chlorinated monoclinic HfO2(-111), with 2.3 terminal Cl and 6.9 bridging Cl per nm², MoO2Cl2 adsorbed, 1.31 nm² cell, gas at 10 Pa by transition-state theory on HSE06-D3(BJ)//r2SCAN+rVV10 (remark: not checked against measurements; includes the strain of a crowded layer) -> log10 θ_mol,eq (fractional, non-reactive) at 250 °C -7.0
bare W(110) surface, H2O adsorbed on a full inhibitor layer of 1,3-dimethylimidazol-2-ylidene (bound by IMe → C5H7N2* + ½ H2; 3.4 per nm²), in-plane cell area 1.48 nm², pressure of the gas 10 Pa by transition-state theory on optB88-vdW//r2SCAN+rVV10 (remark: r2SCAN+rVV10 missed its lab check on layers' densities and losses) -> log10 θ_mol,eq (fractional, non-reactive) at 250 °C -7.6
TiN (100), bare, bis(N,N'-diisopropylacetamidinato)manganese adsorbed on a full inhibitor layer of aniline (bound by aniline → C6H6N* + ½ H2; 4.5 per nm²), in-plane cell area 1.78 nm², pressure of the gas 10 Pa by transition-state theory on rev-vdW-DF2//r2SCAN+rVV10 (remark: not checked against measurements; with estimated vibrations) -> log10 θ_mol,eq (fractional, non-reactive) at 250 °C -11.7
non-crystalline SiO₂ with 4.1 surface OH groups per square nanometer, Mo(CO)6 adsorbed on a full inhibitor layer of octylphosphonic acid (bound by OctPO3H2 + OH* → PC8H18O3* + H2O; 4.1 per nm²), in-plane cell area 1.45 nm², pressure of the gas 10 Pa by transition-state theory on rev-vdW-DF2//r2SCAN+rVV10 (remark: not checked against measurements; one patch of a glass that a learned potential made; the slab has a lower form; with estimated vibrations) -> log10 θ_mol,eq (fractional, non-reactive) at 250 °C -9.4